Calculated properties

At the HSE06 hybrid DFT level, a Zn_{Hg}⁰ center (next to 3 Se and 1 Te) in Zn₄Hg₂SeTe₅ [P3m1] (48-atom supercell, elemental reference states) shows a ΔEf of -0.82 eV.
According to r2SCAN meta-GGA, a V_{Sr}⁰ center in Rh₂SrP₂ [I4/mmm] (25-atom supercell, elemental reference states) has a ΔEf of 2.57 eV.
According to HSE06 hybrid DFT, a neutral Hg-on-S antisite (next to 3 Cd and 1 Hg) in Cd7HgS2Se6 [P3m1] (32-atom cell, from the pure elements) (remark: doubtful: it includes the strain energy of another functional's geometry) has a ΔEf of 3.54 eV.
According to r2SCAN meta-GGA, a V_{N}⁰ center (next to 1 In and 5 Sc) in InSc₄YN₆ [Pm] (24-atom supercell, elemental reference states) has a ΔEf of 3.35 eV.
At the DFT (PBEsol) level, a Zn_{Sn}⁰ center (site 2 of 2) in Sn₃ZnMgO₈ [Cm] (26-atom supercell, elemental reference states) shows a ΔEf of 4.38 eV.
At the HSE06 hybrid DFT level, a neutral Y interstitial in YRu6As4 [P-6m2] (33-atom cell, from the pure elements) (remark: doubtful: it includes the strain energy of another functional's geometry) shows a ΔEf of 4.94 eV.
According to vdW-DF2, a Nᵢ⁰ center in PdPt₂V [P4/mmm] (32-atom supercell, elemental reference states) (remark: doubtful: it includes the strain energy of another functional's geometry) has a ΔEf of 2.87 eV.
According to r2SCAN meta-GGA, a neutral Al vacancy (8-fold site) in Rh3CoAl4 [P4/mmm] (32-atom cell, from the pure elements) has a ΔEf of 2.88 eV.
According to rVV10, a neutral Bi vacancy (site 4 of 4) in BiI [P-1] (32-atom cell, Bi-rich) has a ΔEf of 1.27 eV.
According to MACE-MPA-0 (machine-learned potential), a V_{Y}⁰ center (next to 3 P and 2 Se) in Y₈P₄Se₃ [C2/m] (30-atom supercell, elemental reference states) has a ΔEf of 2.76 eV.
According to DFT (PBEsol), a neutral Cu vacancy in CuCrO4 [C2/c] (36-atom cell, from the pure elements) has a ΔEf of 2.50 eV.
According to BEEF-vdW, a neutral Ca vacancy in Ca2Au4AgAl3 [P-4m2] (30-atom cell, from the pure elements) (remark: doubtful: it includes the strain energy of another functional's geometry) has a ΔEf of 2.75 eV.